| Crystal | Symmetry | Case | Theory | Result |
|---|---|---|---|---|
| SrTaIr2Al | I-4m2 | neutral Al-on-Ir antisite, 25-atom cell | HSE06 hybrid DFT | average DOS within approximately ±0.4 eV of the Fermi level 0.527 states/eV per atom |
| BiIn2Sr(100) surface | Pmmn, #59 | 9.7 Å film | r2SCAN meta-GGA | average DOS within approximately ±0.2 eV of the Fermi level 0.314 states/eV per atom |